Simulation summary

According to r²SCAN, CrV$_{2}$O$_{7}$ (C2) (element: Li) has a mean binding energy of lithium in the interstices of 4.43 eV atom⁻¹, a V$_{avg}$ for Li intercalation of 4.43 V, a volume expansion upon Li insertion of 2.6 %, a lithium atoms accommodated per host formula unit of 1 and an energy above competing phases after full Li insertion of -12 meV/atom.
According to r²SCAN, Li$_{4}$Ti$_{3}$O$_{8}$ (F222) (element: Li) has a mean binding energy of lithium in the interstices of 2.14 eV atom⁻¹, a V$_{avg}$ for Li intercalation of 2.14 V, a volume expansion upon Li insertion of 0.8 % and an energy above competing phases after full Li insertion of 3 meV/atom.